Calculated properties

crystal, symmetry, case, method, remark, result
ZnPt4Co, "P4/mmm, tetragonal", "(110) surface, slab thickness = 5.8 Å", PBEsol+SOC, -, vacuum work function 5.34 eV
Ga2ZnMgBa, "I-4m2, tetragonal", "(100) surface, slab thickness = 6.8 Å", r²SCAN, -, vacuum work function 3.17 eV
Pt5Se8Te2, P3m1, "As substituting for Se (site 5 of 8), 1 in 24", r²SCAN+D3(BJ), -, a-axis lattice constant 3.804 angstrom; cell parameter along the c axis 25.68 angstrom; average distance from the dopant site to its 3 nearest neighbors 2.506 angstrom; change in average atomic volume -0.755 %
Ga3In3P2As4, "P1, triclinic", "Si-on-As substitution (site 3 of 4), 1/8 substitution", r²SCAN+D3(BJ), -, substitution energy 1.62 eV
HfZrCN, P3m1, -, r²SCAN+SOC, doubtful: it includes the strain energy of another functional's geometry, formation energy -1.38 eV/atom
VLaO4, "I41/a, tetragonal", "(001) surface, slab thickness = 14.8 Å", LDA, -, EA 4.12 eV
Al5As4Sb, "Cm, monoclinic", "neutral vacant Al site (site 5 of 5), 50-atom supercell, elemental reference states", GGA-PBEsol, -, energy of formation 3.40 eV
A15 W, -, "substitutional Cu impurity (12-fold site), 1/32 substitution", HSE06, -, substitution energy 1.47 eV
TaNb2VC4, "R-3m, rhombohedral", "N-on-C substitution (next to 3 Nb and 3 Ta), 1/16 substitution", GGA-PBEsol, -, substitution energy -1.13 eV
TiZrC, "C2/m, monoclinic", "(110) surface, slab thickness = 12.2 Å", vdW-DF-cx, -, vacuum work function 2.48 eV
Al2Co2RhIrTi2, "P-4m2, tetragonal", -, HSE06, -, DOS within ~0.4 eV of E_F 0.221 states/eV per atom; spin polarization near E_F 99.48 %; maximum local spin moment 1.571 Bohr magnetons
CsCl-type LaTl, Pm-3m, "(110) surface, 8.3 Å film", GGA-PBEsol, -, DOS within ~0.2 eV of E_F 1.628 states/eV per atom
Cu2CrSe4, P-42m, "sheet, 1 layer", HSE06+BSE, -, binding energy E_b of the lowest-energy direct exciton 0.769 eV; E_opt (first bright exciton) 1.069 eV
Sn4Au2Ni, "C2/m, monoclinic", "(110) surface, slab thickness = 7.7 Å", LDA, -, vacuum work function 4.53 eV
AlAgSe2, "P-4m2, tetragonal", "Sn-on-Al substitution, 1/8 substitution", r²SCAN, -, total spin magnetic moment of the cell 0.995 Bohr magnetons; maximum local spin moment 0.156 Bohr magnetons
Co2BaF6, "P-31m, trigonal", -, r²SCAN+rVV10, doubtful: it includes the strain energy of another functional's geometry, formation energy -2.88 eV/atom